Calculated properties

Task: estimate the result of a mean-field microkinetic model on r²SCAN+rVV10//rev-vdW-DF2 (worse than guessing on published processes) for thermal ALD of Mo2N on Mo/N-terminated β-Mo2N(001) from Mo(N(CH3)2)4, then NH3 (doses: 10 Pa for 2 s then 100 Pa for 10 s, with 5 s purges) (remark: this model missed its lab check; the model lacks some of a nitride's states, so a lack of growth may be false; the model has no sink for the precursor's carbon, so any that stays limits growth; saturation is unsure, as dense layers rebuild the surface; no growth of Mo2N, with solid C favoured; that may be false, as this functional puts deposition too far uphill).
Answer: net number of Mo atoms deposited per unit area per cycle at 400 °C 0.050 atoms/nm² and net number of N atoms deposited per unit area per cycle at 400 °C 0.050 atoms/nm²

Q: What does a mean-field microkinetic model on RPBE//rev-vdW-DF2 (worse than guessing on published processes) give for thermal ALD of Mo5Si3 from molybdocene dihydride with subsequent SiH2I2 doses, on the (110) face of Mo5Si3 terminated by Si (doses: 10 Pa for 2 s then 100 Pa for 10 s, with 5 s purges) (remark: this model missed its lab check; the model has no sink for the precursor's carbon, so any that stays limits growth; some by-products' volatility is assumed; no growth of Mo5Si3, with solid C favoured; that may be false, as this functional puts deposition too far uphill)?
A: The net number of Mo atoms deposited per unit area per cycle at 200 °C is 0.00 atoms/nm², the net number of Si atoms deposited per unit area per cycle at 200 °C is 0.00 atoms/nm², the net number of Mo atoms deposited per unit area per cycle at 300 °C is 0.00 atoms/nm², the net number of Si atoms deposited per unit area per cycle at 300 °C is 0.00 atoms/nm², the net number of Mo atoms deposited per unit area per cycle at 400 °C is 0.00 atoms/nm² and the net number of Si atoms deposited per unit area per cycle at 400 °C is 0.00 atoms/nm².

Q: What does a mean-field microkinetic model on r²SCAN+rVV10//rev-vdW-DF2 (worse than guessing on published processes) give for the Mo(N(CH3)2)4/purge/NH3/purge sequence for thermal ALD of Mo on Mo(110) (doses: 10 Pa for 2 s then 100 Pa for 10 s, with 5 s purges) (remark: this model missed its lab check; the model has no sink for the precursor's carbon, so any that stays limits growth; saturation is unsure, as dense layers rebuild the surface; no growth of Mo, with solid MoC favoured; that may be false, as this functional puts deposition too far uphill)?
A: The net number of Mo atoms deposited per unit area per cycle at 400 °C is 0.00 atoms/nm².

Task: estimate the result of a mean-field microkinetic model on rev-vdW-DF2 (worse than guessing on published processes) for thermal ALD of MoSi2 on Mo/Si-terminated tetragonal MoSi2(110) from MoO2Cl2, then SiH2I2 (doses: 10 Pa for 2 s then 100 Pa for 10 s, with 5 s purges) (remark: this model missed its lab check; some by-products' volatility is assumed; no growth of MoSi2, with solid SiO2 favoured; that may be false, as this functional puts deposition too far uphill).
Answer: net number of Mo atoms deposited per unit area per cycle at 400 °C 0.00 atoms/nm² and net number of Si atoms deposited per unit area per cycle at 400 °C 0.00 atoms/nm²